Computed values

Lu2MoWN6 (space group #146) | r2SCAN+rVV10 | theoretical min. direct gap: 1.825 eV